Simulation summary

formula, symmetry, system, functional, remark, result
wurtzite AlN, P63mc, "vacancy of N next to interstitial H, charge -2, atom: N with 4 Al at 1.83 to 1.95 Å, 2.3 Å from the defect", PBEsol ΔSCF on r²SCAN geometries, such values missed their lab check, ΔEB(N 1s) relative to the perfect crystal -1.49 eV
W(110) (clean surface), -, "N atom (in C8H24N4Ta; bonded to 2 C and Ta) of reacted Ta(NMe2)5 (split into C8H24N4Ta (on W) and C2H6N (on W)), coverage 0.88 per nm²", RPBE ΔSCF on r²SCAN+rVV10 geometries, "not checked against measurements; other products may be lower; the hole is probably overscreened in this small cell; a charge-transfer final state, so the main line may lie higher", "N 1s photoemission binding-energy shift ΔEb from N bonded to 2 C and Ta in gas-phase PDMAT (averaged over the molecule's inequivalent atoms of this type), corrected by adding the surface's pre-adsorption work function -0.04 eV"
h-boron nitride, #194, "N-on-B antisite (NB), at the measured lattice, charge 0, atom: N with 3 B at 1.44 Å, 3.0 Å from the defect", r²SCAN ΔSCF, such values missed their lab check, ΔEB(N 1s) relative to the perfect crystal -0.17 eV; initial-state contribution to the N 1s core-level shift relative to the perfect crystal -0.17 eV; core-hole screening component of the nitrogen 1s XPS chemical shift vs. the defect-free crystal 0.00 eV
hydroxylated (-111) face of monoclinic-phase ZrO2 bearing 4.5 bridging OH groups per square nanometer, -, "N atom (in C6H18N3Zr; bonded to 2 C and Zr) of the adsorbed product of the step O-H* + Zr(NMe2)4 → O-Zr(NMe2)3* + HNMe2, coverage 0.75 per nm²", HSE06 ΔSCF on r²SCAN+rVV10 geometries, not checked against measurements; the product may have lower forms, N 1s binding energy shift with respect to N bound to 2 C and one Zr in gas-phase TDMAZr -0.58 eV
Si2N2O/Si(001), -, N atom (bonded to 3 Si at 1.68 to 1.72 Å; 3.7 Å into the amorphous Si2N2O from the interface) in a stack, HSE06 ΔSCF, atoms' shifts narrowly missed their lab check; one small model of the interface, N 1s chemical shift from the average binding energy in the bulk-like region of the amorphous Si2N2O -0.60 eV
Si4O5N2/Si(001), -, N atom (bonded to 2 Si at 1.63 Å with an angle of 116°; 0.0 Å from the defect's centre; 3.8 Å into the amorphous Si4O5N2 from the interface) at an N dangling bond (backed by two Si) (charge -1; 3.8 Å into the amorphous Si4O5N2 from the interface) in a stack, PBEsol ΔSCF on HSE06 geometries, atoms' shifts narrowly missed their lab check; one small model of the interface, EB − ⟨EB⟩ for N 1s (average taken inside the amorphous Si4O5N2 without the defect) -3.25 eV; ΔE_init(N 1s) relative to the mean binding energy inside defect-free a-Si4O5N2 -2.90 eV; final-state relaxation component of the nitrogen 1s photoemission shift from the average line inside the amorphous Si4O5N2 before the defect is introduced -0.35 eV
Mo(110) (clean surface), -, "N atom (in C6H18N3Ti; bonded to 2 C and Ti) of the adsorbed product of the step Ti(NMe2)4 → Ti(NMe2)3* + NMe2*, coverage 0.89 per nm²", r²SCAN ΔSCF on r²SCAN+rVV10 geometries, not checked against measurements; the product may have lower forms; the hole is probably overscreened in this small cell, "ΔBE(N 1s) relative to N bound to 2 C and Ti in TDMAT vapor, with the surface's pre-adsorption work function φ added -0.17 eV; final-state (screening) part of the N 1s shift (relative to N bonded to 2 C and Ti in gaseous Ti(NMe2)4, after adding the adsorbate-free surface's work function) -1.81 eV"
GaN/Si3N4 heterostructure formed on the polar surfaces of GaN, -, N atom (bonded to 3 Si at 1.72 to 1.80 Å; 3.0 Å from the defect's centre; 4.2 Å into the amorphous Si3N4 from the interface at the Ga face (0001) of GaN) at an N vacancy (charge -1; 5.1 Å into the amorphous Si3N4 from the interface at the Ga face (0001) of GaN) in a stack, PBEsol ΔSCF on HSE06 geometries, atoms' shifts narrowly missed their lab check; one small model of the interface; includes a wider rearrangement of the stack, "XPS binding-energy shift of N 1s from the same atom's defect-free value -0.87 eV; contribution of initial-state effects to the nitrogen 1s XPS shift compared with the same atom without the defect -0.52 eV; ΔEB^final(N 1s), screening term only, vs. the same atom without the defect -0.35 eV"
α-cristobalite SiO2(101) with 4.9 single silanols per nm², -, "N atom (in C4H11N2, which has no bond to the surface; bonded to H and 2 C; donating an H bond to O; N-C 1.32 to 1.45 Å) of reacted N,N'-dimethylacetamidine (turned into C4H11N2 (with H from the slab, with no bond to the surface)), coverage 0.61 per nm²", HSE06 ΔSCF on r²SCAN+rVV10 geometries, not checked against measurements; other products may be lower, core-level N 1s binding-energy shift (relative to N bonded to H and 2 C in gaseous HMe-amd) 1.25 eV
bare Si(100) slab with p(2×2) dimer buckling, -, "N atom (bonded to 2 H and N) of intact adsorbed N2H4, coverage 0.85 per nm²", PBEsol ΔSCF on r²SCAN+rVV10 geometries, "not checked against measurements; at best metastable, as a reacted form is lower; less sure, as electrons probably drifted into a level that the hole pulls down", N 1s binding energy minus that of N bonded to 2 H and N in gaseous N2H4 -0.72 eV
"OH-terminated m-HfO2(-111) (terminal OH: 2.3 nm⁻², bridging OH: 2.3 nm⁻²)", -, "N atom (bonded to H and 2 Si, and to Hf of the surface; donating an H bond to O) of intact adsorbed SiMe3(NHSiMe3), coverage 0.76 per nm²", HSE06 ΔSCF on r²SCAN+rVV10 geometries, not checked against measurements, core-level N 1s binding-energy shift (relative to N bonded to H and 2 Si in gaseous SiMe3(NHSiMe3)) 0.15 eV
β-trisilicon tetranitride, #176, "Rh in an interstitial position (Rh_i), charge -1, atom: N with 3 Si at 1.74 to 1.76 Å and 1 Rh at 2.35 Å, 2.4 Å from the defect", PBEsol ΔSCF on r²SCAN geometries, such values missed their lab check, N 1s core-level shift relative to the same site in the perfect crystal -0.25 eV; N 1s core-level shift with respect to the site-averaged pristine bulk value -0.15 eV
wurtzite GaN, P63mc, "Mg on Ga's site, charge -1, atom: N with 3 Ga at 1.91 Å and 1 Mg at 2.03 Å, 2.0 Å from the defect", r²SCAN ΔSCF, such values missed their lab check, ΔEB(N 1s) relative to the perfect crystal -1.02 eV; initial-state contribution to the N 1s core-level shift relative to the perfect crystal -1.15 eV; core-hole screening component of the nitrogen 1s XPS chemical shift vs. the defect-free crystal 0.13 eV
Ru(0001) (clean surface), -, "N atom (in C2H6N; bonded to 2 C, and to 2 Ru of the surface; one of 2 alike) of the adsorbed product of the step Ti(NMe2)3* → Ti(NMe2)2* + NMe2* (earlier: Ti(NMe2)4 dissociates at its bond to NMe2), coverage 0.99 per nm²", RPBE ΔSCF on r²SCAN+rVV10 geometries, not checked against measurements; the product may have lower forms, "ΔBE(N 1s) relative to N bound to 2 C and Ti in TDMAT vapor, with the surface's pre-adsorption work function φ added 0.65 eV"
Rh(111) (clean surface), -, "N atom (in H3N2; bonded to 2 H and N, and to Rh of the surface) of the adsorbed product of the step N2H4 → NHNH2* + H* (N2H4 dissociates at a bond to H), coverage 1.01 per nm²", RPBE ΔSCF on r²SCAN+rVV10 geometries, not checked against measurements; the product may have lower forms, binding-energy shift ΔEB of the N 1s level from that of N bound to 2 H and one N in gaseous N2H4 after addition of the adsorbate-free surface's work function φ -0.44 eV
bare (100) face of TiN, -, "N atom (bonded to 2 H and N, and to Ti of the surface; one of 2 alike) of intact adsorbed N2H4, coverage 0.86 per nm²", r²SCAN ΔSCF on r²SCAN+rVV10 geometries, not checked against measurements, "binding-energy shift ΔEB of the N 1s level from that of N bound to 2 H and one N in gaseous N2H4 after addition of the adsorbate-free surface's work function φ -1.64 eV; ΔBE_initial(N 1s) vs N bonded to 2 H and N in gas-phase N2H4 (adsorbate-free surface WF added) 1.91 eV; N 1s binding-energy shift due to final-state screening (relative to N with bonds to 2 H and N in N2H4 vapour, after adding the adsorbate-free surface's work function) -3.55 eV"
pristine am-InGaZnO4 surface, -, "N atom (bonded to 2 C and Hf, and to Ga of the surface) of intact adsorbed Hf(NMe2)4, coverage 0.86 per nm²", PBEsol ΔSCF on r²SCAN+rVV10 geometries, "not checked against measurements; one small patch, and a learned potential made the glass; partly dissociated, with a bond stretched by over 18%", N 1s binding energy minus that of N bonded to 2 C and one Hf in Hf(NMe2)4 gas 1.05 eV
bare (110) face of RuAl, -, "N atom (bonded to 2 C and Ta, and to Ru of the surface; one of 2 alike) of intact adsorbed Ta(NMe2)5, coverage 1.00 per nm²", r²SCAN ΔSCF on r²SCAN+rVV10 geometries, "not checked against measurements; at best metastable, as a reacted form is lower", "core-level N 1s binding-energy shift (relative to N bonded to 2 C and Ta in gaseous Ta(NMe2)5, 1.44, 1.45 and 2.03 Å from its heavy neighbours, after adding the adsorbate-free surface's work function) 0.51 eV; initial-state part of the N 1s shift (relative to N bonded to 2 C and Ta in gaseous Ta(NMe2)5, 1.44, 1.45 and 2.03 Å from its heavy neighbours, after adding the adsorbate-free surface's work function) 2.64 eV; final-state (screening) part of the N 1s shift (relative to N bonded to 2 C and Ta in gaseous Ta(NMe2)5, 1.44, 1.45 and 2.03 Å from its heavy neighbours, after adding the adsorbate-free surface's work function) -2.13 eV"
pseudomorphic Al0.25Ga0.75N layer on a GaN(0001) substrate, -, N atom (bonded to 4 Ga at 1.94 to 1.96 Å; 5.0 Å from the defect's centre; 1.0 Å into the GaN from the interface at the N face (000-1) of GaN) at interstitial H (charge -1; 0.3 Å into the Al0.25Ga0.75N from the interface at the N face (000-1) of GaN) in a stack, HSE06 ΔSCF, atoms' shifts narrowly missed their lab check; one small model of the interface; the alloy is an ordered stand-in, XPS binding-energy shift of N 1s from the same atom's defect-free value -0.29 eV
Al2O3 on Al0.25Ga0.75N(0001), -, N atom (bonded to 3 Ga at 1.87 to 1.98 Å and 1 Al at 1.94 Å; 3.2 Å from the defect's centre; 6.1 Å into the Al0.25Ga0.75N from the interface at the N face (000-1) of Al0.25Ga0.75N) at an N vacancy (charge +3; 6.1 Å into the Al0.25Ga0.75N from the interface at the N face (000-1) of Al0.25Ga0.75N) in a stack, PBEsol ΔSCF on HSE06 geometries, atoms' shifts narrowly missed their lab check; one small model of the interface; the glass has partly ordered, "ΔEB(N 1s) with respect to the mean EB inside the Al0.25Ga0.75N without the defect 1.25 eV; initial-state component of the N 1s binding-energy shift, referenced to the average peak position inside the pristine Al0.25Ga0.75N 1.38 eV; core-hole screening term in the nitrogen 1s photoemission shift from the mean line inside the Al0.25Ga0.75N before the defect is introduced -0.13 eV"
anatase titanium(IV) oxide, -, "complex of H in an interstitial position and N at the O position (H_i–N_O), charge 0, atom: N with 1 H at 1.03 Å, 3 Ti at 2.00 to 2.05 Å and 2 O at 2.53 Å, part of the defect", HSE06 ΔSCF on r²SCAN geometries, such values missed their lab check, ΔEB(N 1s) relative to N_O (q = -1) 0.78 eV
Si3N4 on Si(001), -, N atom (bonded to 4 Si at 1.78 to 1.98 Å; 3.0 Å from the defect's centre; 1.8 Å into the amorphous Si3N4 from the interface) at an N vacancy (charge 0; spin moment 1 μB; 3.3 Å into the amorphous Si3N4 from the interface) in a stack, r²SCAN ΔSCF on HSE06 geometries, atoms' shifts narrowly missed their lab check; one small model of the interface; the mean of any spin-split line, EB − ⟨EB⟩ for N 1s (average taken inside the amorphous Si3N4 without the defect) 1.19 eV
H:Si0.5Ge0.5(100)-(2×1) with both atoms of every dimer singly H-terminated, -, "N atom (in F2N; bonded to 2 F, and to Ge of the surface) of reacted NF3 (split into F2N (on Ge) and F (on Si)), coverage 0.82 per nm²", r²SCAN ΔSCF on r²SCAN+rVV10 geometries, "not checked against measurements; one random arrangement of the alloy; other products may be lower; less sure, as electrons probably drifted into a level that the hole pulls down", ΔEB(N 1s) relative to N bound to 3 F in NF3(g) -7.82 eV; final-state component ΔE_final of the N 1s shift from N bonded to 3 F in NF3 gas -3.55 eV
amorphous Al2O3 surface with F at an areal density of 7.2 atoms/nm², -, "N atom (bonded to 3 Si, and to Al of the surface) of intact adsorbed trisilylamine, coverage 0.90 per nm²", r²SCAN ΔSCF on r²SCAN+rVV10 geometries, "not checked against measurements; one small patch, and a learned potential made the glass; the surface is metastable, as it has a lower form", "ΔEB(N 1s) relative to N bound to 3 Si in SiH3(NSi2H6)(g) 1.42 eV; N 1s CLS in the initial-state approximation, relative to N bonded to 3 Si in an isolated SiH3(NSi2H6) molecule 2.40 eV; final-state component ΔE_final of the N 1s shift from N bonded to 3 Si in SiH3(NSi2H6) gas -0.98 eV"